First-principles data

SevenNet-0 (machine-learned potential) gives a (110)-oriented HfTi2N2O surface (space group I4mm) (4.3 Å film) a γ_surf of 1.17 J m⁻².
LDA gives a (010)-oriented PtPdSi2 surface (space group P21/m) (3.6 Å film) a γ_surf of 1.52 J m⁻².
PBE predicts that a (11-20)-oriented CdSnS3 surface (space group R-3) (13.2 Å film) has a γ_surf of 0.31 J m⁻².
PBE gives the (100) surface of HfO2 (space group P42/nmc) (3.6 Å film) a γ_surf of 0.82 J m⁻².